At the HSE06 level, Ni2Sr2As2N [C2/m] shows a calculated energy band gap of 0.00 eV.
At the r2SCAN level, the (010) surface of MgCd3S2Te2 [Cm] (6.5 Å film) shows a calculated energy band gap of 2.24 eV.